ordered MgGeAs$_{1.5}$P$_{0.5}$ in C2, No. 5 by DFT-PBEsol → CBM effective mass 0.09 mₑ